TiSi2 in Fddd, Pt migration by the vacancy mechanism, on Si's site, paired with a vacancy of Si, axes a < b < c by PBEsol on r²SCAN geometries (remark: the same calculation in r2SCAN missed its lab check; an upper bound) → extrinsic diffusion activation energy (fixed vacancy concentration) 0.27 eV
tantalum(III) nitride (TaN) in P-6m2, Co diffusion via vacancies, on N's site, paired with a vacancy of N by PBEsol on r²SCAN geometries (remark: the same calculation in r2SCAN missed its lab check; a lower path may be missing) → extrinsic diffusion activation energy (fixed vacancy concentration) 1.93 eV
copper dialuminide (CuAl<sub>2</sub>) in I4/mcm, Ta diffusion via vacancies, on Al's site, paired with a vacancy of Al by optB86b-vdW on r²SCAN geometries (remark: the same calculation in r2SCAN missed its lab check) → extrinsic diffusion activation energy (fixed vacancy concentration) 0.72 eV
nickel monoaluminide (NiAl) in Pm-3m, Co diffusion via vacancies, on Ni's site, paired with a vacancy of Ni by RPBE on r²SCAN geometries (remark: the same calculation in r2SCAN missed its lab check; an upper bound) → extrinsic diffusion activation energy (fixed vacancy concentration) 2.82 eV
titanium trialuminide (TiAl<sub>3</sub>) in I4/mmm, Ge diffusion via vacancies, on Al's site, paired with a vacancy of Al by PBEsol on r²SCAN geometries (remark: the same calculation in r2SCAN missed its lab check; an upper bound) → extrinsic diffusion activation energy (fixed vacancy concentration) 0.77 eV
tungsten monocarbide (WC) in P-6m2, Li diffusion via vacancies, on W's site, paired with a vacancy of W by RPBE on r²SCAN geometries (remark: the same calculation in r2SCAN missed its lab check) → extrinsic diffusion activation energy (fixed vacancy concentration) 2.31 eV
hafnium(III) nitride (HfN) in Fm-3m, Ru diffusion via vacancies, on N's site, paired with a vacancy of N by optB86b-vdW on r²SCAN geometries (remark: the same calculation in r2SCAN missed its lab check) → extrinsic diffusion activation energy (fixed vacancy concentration) 3.10 eV
ruthenium monoaluminide (RuAl) in Pm-3m, Mo diffusion via vacancies, on Al's site, paired with a vacancy of Al by optB86b-vdW on r²SCAN geometries (remark: the same calculation in r2SCAN missed its lab check; the vacancy wasn't relaxed in its final electronic state) → extrinsic diffusion activation energy (fixed vacancy concentration) 3.86 eV